First-principles data

Formula  Space group  System  Theory  Remark  Result
zinc blende AlN with Li on 8.33% of the cation sites and V on 8.33% of the cation sites  -  stress-free, one quasi-random Al40Li4V4N48 cell  r2SCAN+rVV10  an electronic state is unsure  ECN of N 3.8; average bond distance of N to its bonded neighbors 1.885 angstrom
AlN  -  nearest-neighbor Mg_Al–C_N pair, ground-state structure at each charge state q  DD-r2SCAN  not checked against measurements  trace of the relaxation volume tensor for q = -1, EF at the VBM 8.7 Å^3; trace of the relaxation volume tensor for q = -1, EF at the CBM 1.7 Å^3; strain derivative of the defect formation energy, dE_f/dε, for biaxial tension in the (001) plane, q = -1, EF at the VBM -369 meV/%; dE_f/dε (uniaxial stress ∥ [100], tensile ε > 0, q = -1, EF = E_VBM) -131 meV/%
pristine α-quartz SiO2(0001) reconstructed to close the surface with siloxane bridges  -  reaction H2O → OH* + H* (dissociative adsorption), calculated in a cell of 1.44 square nanometers  RPBE//r2SCAN+rVV10  not checked against measurements  reaction energy from infinitely separated reactants to the product, best site found -0.44 eV
In-Ga-O in the amorphous phase (In:Ga at. ratio 1:2)  -  O atom (bonded to 1 In and 2 Ga; 2.69 Å from the defect) at an O vacancy holding one H (charge -1; as H on metal; the missing O was bonded to 3 Ga; nearest metals Ga at 1.6 Å, In at 2.2 Å, Ga at 2.3 Å, Ga at 2.9 Å and Ga at 3.4 Å)  LAK on r2SCAN geometries  such values missed their lab check; a learned potential made the glass; metals trap two of the electrons, and in HSE06 such forms are almost never as stable as charge +1; the sign means little, as η is near 1  electric quadrupole coupling constant C_Q of the O-17 nucleus -5.44 MHz
freestanding single-vacancy graphene (one C removed) with one S atom on it  -  -  r2SCAN+rVV10  r2SCAN+rVV10 missed the one such barrier measured  transition-state energy for passing through, relative to an adatom on the pristine sheet -4.18 eV
GaP (F-43m) with Sn on 6.25% of the Ga sites (1.5×10²¹ cm⁻³)  -  periodic array of neutral dopants, at the undoped r2SCAN lattice, no spin-orbit coupling  DFT-r2SCAN  not checked against measurements  band velocity renormalization v/v_undoped at the Fermi surface (corrected for Brillouin-zone folding) 0.99; unfolded spectral weight at the Fermi level 89 %; Sn character of the band at the Fermi surface 12 %; site-projected band weight at the Fermi surface (replaced atom, before doping) 3.8 %
lone antimony adatom on monolayer WSe2  -  -  transition-state theory on rev-vdW-DF2 with r2SCAN+rVV10's prefactor  the same calculation in r2SCAN+rVV10 missed its lab check on barriers; only a scale, as the barrier is under 3 kT  jump rate per path along the easiest diffusion direction at 25 °C 1.9e+11 s⁻¹; jump rate per path along the easiest diffusion direction at 100 °C 2.2e+11 s⁻¹; jump rate per path along the easiest diffusion direction at 250 °C 2.6e+11 s⁻¹; jump rate per path along the easiest diffusion direction at 400 °C 2.9e+11 s⁻¹
amorphous indium gallium zinc oxide with an atomic ratio of In:Ga:Zn = 1:2:1  -  O atom (bonded to 3 Ga; 3.77 Å from the defect) at an O vacancy with two H 2.2 and 4.7 Å away (charge +2; as one H on metal and a hydroxyl; the missing O was bonded to 2 In, 1 Ga and 1 Zn; the metals nearest to the vacant site are Zn at 2.0 Å, Ga at 2.1 Å, In at 2.5 Å, In at 2.9 Å and Ga at 3.2 Å)  DFT-r2SCAN  not checked against measurements; a learned potential made the glass; without the cell's charged background, about 0.2 eV higher per unit of positive charge; with the core hole its sign may differ  initial-state contribution to the O 1s binding energy shift from the average over O atoms in the defect-free film 0.37 eV; O 1s binding energy shift without final-state effects, relative to the same atom in the absence of the defect 0.06 eV
the product complex of the gas-phase abstraction RuOF4 + GeH3 → RuOF3 + GeH3F  -  doublet  r2SCAN-D4//ωB97X-D3(BJ)  not checked against measurements  enthalpy change from the free reactants at 298 K -264.6 kJ/mol
cubic Al3Sc  Pm-3m  L1₂, sheared along [100] on (001), normal and other shear stresses relaxed  DFT-PBEsol  -  shear force per unit deformed area at 21% shear strain 9.59 GPa
bare Ni(111)  -  ordered monolayer of the phosphonic acid C11H25O3P (R-PO(OH)2 → RPO3H* + ½ H2, R = undecyl), 3.85 molecules per nm², 1 per cell  rev-vdW-DF2  not checked against measurements  monolayer formation energy per molecule from the uncoated substrate and the vapor (negative values favorable) -2.19 eV; energy change per unit area on reaction of the gas with the uncoated surface (negative if energy is released) -8.4 eV/nm²; work function Φ of the uncoated substrate 5.37 eV
Si  -  nearest-neighbor N_i–Sb_Si pair, ground-state structure at each charge state q  DD-r2SCAN  -  V_rel (q = 0) 18.9 Å^3; min. slope of formation energy vs. (001) biaxial tensile strain across orientational variants of the defect, charge 0 -176 meV/%; largest (most positive or least negative) strain derivative of the formation energy among defect orientations, (001) biaxial tension, q = 0 -91 meV/%; strain derivative of the defect formation energy for uniaxial stress along [110] (tensile strain positive), charge state 0, minimum over defect orientations -122 meV/%; strain sensitivity of the defect formation energy under [110] uniaxial tensile stress, signed maximum over orientations (q = 0) -17 meV/%